{"formula": "bare cubic TaN(100), distorted", "case": "I atom (bonded to 2 Ta of the surface) of reacted HI (split into I (on Ta) and H (on Ta)), coverage 0.65 per nm²", "xc": "PBEsol ΔSCF on r²SCAN+rVV10 geometries", "remark": "not checked against measurements; the thin slab distorts; the surface is metastable, as it has a lower form; the slab is probably too thin, so it may be 0.4 eV off; other products may be lower", "I 3d5/2 BE shift (after adding the work function of the surface without adsorbates, reference: I attached to H in HI vapor) [eV]": -4.26}